DFT results

| crystal | symmetry | method | magnetic moment [μ_B/atom] |
|---|---|---|---|
| Pb3HgS4 | Amm2 | r²SCAN | 0.0 |